Relaxed structures from a DFT study of one H2O molecule on free-standing graphene with a divacancy whose 4 rim atoms are replaced by N

They can include metastable forms, forms that only their symmetry keeps from distorting, and reference structures, such as a clean host or a free molecule. Many lattices were held, and may come from another functional. Learned potentials proposed many of the starting structures, and made any amorphous part.

A sheet (66 C, 2 H, 4 N and 1 O atoms), relaxed in r2SCAN+rVV10:
73
Lattice="14.7365 0 0 -7.3683 12.7622 0 0 0 14" pbc="T T F"
N 1.864 0.438 5.751
N -0.568 1.845 5.751
C 1.865 1.762 5.768
C 4.303 1.802 5.846
C 0.579 2.506 5.764
C 3.078 2.51 5.826
C 12.987 2.489 5.836
C 0.62 3.929 5.819
C 3.077 3.924 5.845
C -0.606 4.637 5.84
C 1.846 4.635 5.842
C -4.354 12.501 5.839
C 4.285 0.391 5.857
C 6.753 0.368 5.893
C 9.223 0.355 5.919
C 11.747 1.739 5.911
C 6.772 1.785 5.887
C 9.248 1.767 5.913
C 5.543 2.501 5.869
C 8.012 2.481 5.899
C 10.508 2.453 5.905
C -1.818 3.916 5.851
C 5.538 3.91 5.876
C 8.002 3.9 5.897
C 10.473 3.888 5.89
C 4.303 4.623 5.869
C 6.771 4.61 5.893
C 9.236 4.601 5.898
C 11.682 4.616 5.88
C -3.072 6.041 5.889
C 1.837 6.047 5.866
C 4.297 6.039 5.886
C 6.761 6.028 5.908
C 9.219 6.022 5.908
C -0.62 6.06 5.864
C 3.068 6.749 5.886
C 5.527 6.741 5.908
C 7.984 6.728 5.922
C 10.436 6.747 5.906
C -1.854 6.766 5.884
C 0.603 6.76 5.872
C -4.318 8.173 5.919
C -1.872 8.188 5.898
C 0.593 8.178 5.891
C 3.061 8.165 5.907
C 5.518 8.152 5.935
C -3.108 8.9 5.913
C -0.638 8.888 5.896
C 1.826 8.878 5.906
C 4.287 8.863 5.934
C 9.182 8.873 5.949
C -3.143 10.335 5.907
C -0.648 10.308 5.898
C 1.821 10.288 5.921
C -1.883 11.022 5.892
C 0.592 11.003 5.908
C 3.061 10.986 5.949
C -4.383 11.051 5.913
C -1.858 12.433 5.884
C 0.611 12.42 5.907
C 3.08 12.397 5.947
C 11.718 0.289 5.981
C 7.97 8.151 5.95
C 6.743 8.858 5.967
C -5.623 10.3 5.984
C 4.286 10.278 5.966
C 6.785 10.281 6.046
C 5.498 11.023 6.043
N 7.931 10.943 6.084
N 5.497 12.348 6.078
H 14.37 0.3 7.334
O -0.026 0.351 8.249
H -6.65 12.501 8.229

A sheet (66 C, 2 H, 4 N and 1 O atoms), relaxed in r2SCAN+rVV10:
73
Lattice="14.7365 0 0 -7.3683 12.7622 0 0 0 14" pbc="T T F"
O -0.498 0.869 6.226
H 13.676 0.052 6.973
N -0.571 1.93 7.055
C 11.733 1.729 7.445
C 1.856 1.793 7.438
C 0.641 2.526 7.369
C 12.939 2.492 7.359
H -6.321 12.6 7.42
N 1.907 0.421 7.453
C 10.484 2.454 7.522
C -1.821 3.904 7.53
C 0.634 3.921 7.549
C -4.313 12.448 7.544
C 9.221 0.344 7.617
C 11.698 0.296 7.574
C 4.298 0.369 7.576
C 6.755 0.355 7.625
C 4.305 1.785 7.583
C 6.767 1.769 7.618
C 9.24 1.763 7.578
C 3.073 2.501 7.552
C 5.535 2.483 7.62
C 8.005 2.473 7.608
C 3.077 3.913 7.627
C 7.998 3.891 7.622
C 10.46 3.875 7.565
C -0.602 4.627 7.564
C 9.227 4.591 7.613
C 11.68 4.601 7.593
C -3.067 6.025 7.637
C -0.614 6.037 7.647
C 9.217 6.016 7.65
C -5.611 10.292 7.631
C -3.116 10.307 7.635
C -4.361 11.025 7.598
C -1.869 10.996 7.64
N 7.946 10.954 7.639
C -1.849 12.413 7.616
C 0.618 12.406 7.645
C 3.077 12.389 7.647
C 5.536 3.901 7.652
C 1.855 4.623 7.652
C 4.309 4.611 7.676
C 6.764 4.602 7.66
C 1.842 6.037 7.715
C 4.302 6.025 7.729
C 6.758 6.016 7.696
C -1.848 6.745 7.657
C 0.614 6.745 7.703
C 3.071 6.736 7.749
C 5.53 6.727 7.735
C 7.986 6.722 7.684
C 10.437 6.738 7.651
C 7.974 8.142 7.693
C -4.312 8.159 7.657
C -1.859 8.169 7.675
C 0.607 8.159 7.726
C -3.091 8.882 7.658
C -0.626 8.871 7.696
C 6.746 8.855 7.723
C 9.188 8.862 7.663
C -0.633 10.285 7.678
C 1.834 10.277 7.729
C 6.775 10.272 7.7
C 0.605 10.989 7.686
C 3.067 10.976 7.723
C 5.51 10.975 7.72
N 5.483 12.336 7.654
C 3.065 8.149 7.769
C 5.521 8.143 7.755
C 4.296 8.846 7.774
C 1.835 8.86 7.752
C 4.299 10.261 7.756

A sheet (66 C, 2 H, 4 N and 1 O atoms), relaxed in r2SCAN+rVV10:
73
Lattice="14.7365 0 0 -7.3683 12.7622 0 0 0 14" pbc="T T F"
N 1.873 0.422 5.746
C 4.292 0.375 5.849
C 1.873 1.746 5.763
N -0.56 1.826 5.753
C 4.31 1.786 5.838
C 0.586 2.488 5.766
C 3.085 2.494 5.819
C 12.995 2.471 5.834
C 0.627 3.913 5.821
C 3.083 3.908 5.84
C -0.599 4.62 5.84
C 1.853 4.619 5.841
C -4.346 12.484 5.832
C 9.229 0.339 5.913
C 6.76 0.352 5.885
C 11.753 1.721 5.905
C 6.779 1.769 5.879
C 9.254 1.75 5.906
C 10.514 2.437 5.899
C 5.55 2.485 5.861
C 8.019 2.464 5.891
C -1.812 3.899 5.85
C 5.545 3.894 5.868
C 8.009 3.884 5.889
C 10.479 3.872 5.884
C 4.31 4.606 5.863
C 6.778 4.594 5.885
C 9.243 4.585 5.89
C 11.689 4.599 5.876
C -3.066 6.025 5.884
C -0.614 6.043 5.862
C 1.844 6.03 5.864
C 4.303 6.023 5.881
C 6.767 6.012 5.899
C 9.225 6.007 5.9
C -1.848 6.749 5.88
C 0.609 6.743 5.87
C 3.074 6.732 5.882
C 5.533 6.725 5.901
C 7.991 6.713 5.913
C 10.442 6.731 5.898
C 3.067 8.149 5.903
C 5.524 8.136 5.927
C 7.976 8.136 5.94
C -4.312 8.157 5.911
C -1.866 8.171 5.893
C 0.599 8.161 5.887
C 4.293 8.847 5.929
C -3.102 8.884 5.907
C -0.632 8.872 5.891
C 1.832 8.861 5.902
C 9.188 8.858 5.94
C -3.137 10.319 5.9
C -0.642 10.291 5.893
C 1.827 10.271 5.917
C -4.376 11.035 5.906
C -1.877 11.005 5.885
C 0.598 10.987 5.903
C 3.066 10.969 5.944
C -1.852 12.417 5.877
C 0.617 12.404 5.9
C 3.085 12.38 5.942
C 11.724 0.271 5.974
C 6.75 8.842 5.957
C -5.616 10.284 5.976
C 4.291 10.261 5.961
C 6.789 10.264 6.034
C 5.503 11.008 6.036
N 7.937 10.926 6.073
N 5.504 12.332 6.067
H -6.956 12.529 7.342
H 14.204 0.585 8.193
O 0.299 0.101 8.254

A sheet (66 C, 2 H, 4 N and 1 O atoms), relaxed in r2SCAN+rVV10:
73
Lattice="14.7365 0 0 -7.3683 12.7622 0 0 0 14" pbc="T T F"
C 6.803 10.283 5.747
N 7.949 10.945 5.727
C 5.516 11.024 5.744
N 5.515 12.348 5.73
C 11.735 0.287 5.817
C 5.536 8.152 5.83
C 7.987 8.151 5.83
C 4.305 8.863 5.827
C 6.762 8.859 5.809
C 9.2 8.872 5.84
C -5.606 10.3 5.819
C 1.839 10.286 5.848
C 4.304 10.277 5.802
C 3.078 10.985 5.823
C 3.097 12.396 5.834
C 4.303 0.39 5.934
C 6.771 0.367 5.89
C 9.241 0.353 5.864
C 11.765 1.736 5.894
C 4.322 1.801 5.936
C 6.79 1.784 5.893
C 9.266 1.765 5.874
C 5.562 2.5 5.908
C 8.031 2.479 5.883
C 10.526 2.452 5.89
C -1.8 3.913 5.934
C 3.096 3.924 5.921
C 5.557 3.909 5.894
C 8.02 3.899 5.882
C 10.491 3.886 5.899
C -0.587 4.635 5.936
C 1.864 4.634 5.921
C 4.322 4.622 5.894
C 6.79 4.609 5.879
C 9.255 4.599 5.885
C 11.701 4.613 5.905
C -3.054 6.039 5.893
C 1.856 6.045 5.894
C 4.315 6.038 5.872
C 6.779 6.027 5.861
C 9.237 6.021 5.873
C -0.602 6.058 5.909
C 3.086 6.748 5.872
C 5.545 6.741 5.854
C 8.003 6.728 5.853
C 10.454 6.746 5.878
C -1.836 6.764 5.894
C 0.621 6.758 5.893
C -4.3 8.172 5.868
C -1.854 8.186 5.883
C 0.611 8.176 5.877
C 3.079 8.164 5.851
C -3.09 8.899 5.876
C -0.62 8.887 5.881
C 1.844 8.876 5.857
C -3.126 10.334 5.89
C -0.63 10.306 5.882
C -4.365 11.049 5.895
C -1.865 11.02 5.897
C 0.61 11.002 5.868
C -1.84 12.432 5.903
C 0.629 12.419 5.874
C 1.885 1.763 6.031
C 0.599 2.506 6.029
C 3.097 2.51 5.953
C 13.005 2.486 5.966
C 0.639 3.928 5.953
C -4.335 12.499 5.969
N 1.885 0.439 6.07
N -0.548 1.844 6.062
H 14.343 0.156 7.306
O 7.057 12.604 8.228
H -6.759 12.32 8.273
